Formula & Space group & Case & Method & Remark & Result \\
\hline
Sc2CoSiGe (001) surface & C2/m, no. 12 & film 8.3 angstroms in thickness & HSE06 hybrid DFT & doubtful: it includes the strain energy of another functional's geometry & surface energy 1.30 J/m2 \\
Ti4Pt5Zn & P4/mmm, no. 123 & - & DFT (PBEsol) & without LO-TO splitting & ω_max(Γ) 297 cm-1 \\
Cs2SnHgBr6 & Fm-3m, no. 225 & neutral native tin interstitial, supercell size: 40 atoms, reference: pure elements & MS1 & doubtful: it includes the strain energy of another functional's geometry & formation energy E_f 1.80 eV \\
Sn3GeS4Se4 & - & neutral selenium vacancy (site 1 of 4) in a sheet, supercell size: 36 atoms & HSE06 hybrid DFT & - & theoretical width of the largest electronic gap close to E_F 1.147 eV; theoretical HOMO-LUMO gap 1.147 eV \\
YScSe2 & R3m, no. 160 & neutral hydrogen interstitial, supercell size: 28 atoms & HSE06 hybrid DFT & - & density of states within about 0.4 eV of the Fermi energy 0.332 states/eV per atom \\
Zr3NiCu2Al3 & P-62m & (10-10) surface, 22.5 Å film & DFT (PBEsol) & - & electron work function 3.48 eV \\
BaAl2Ge2 & Fmmm, no. 69 & - & DFT (PBEsol) & - & elastic-constant Debye temperature T_D 276.1 K \\
Cu2ZnSiS4 & Pmn21 & Ge substituting for Zn, 1 in 4 & HSE06 hybrid DFT & - & unit-cell edge length a 7.594 Å; unit-cell edge length b 6.415 Å; unit-cell edge length c 6.130 Å; mean dopant–neighbour distance over the 4 closest atoms 2.567 Å; per-atom volume change ΔV/V_0 1.854 % \\